Calculated properties

MgZn3Si4N8 (space group P1) was studied in PET-MAD-S 1.6 (machine-learned potential), where its compression modulus equals 193 GPa.

triclinic Al2PAs (space group P1) was studied in GFN1-xTB (tight binding), where its mean atomic volume equals 21 Å3/atom.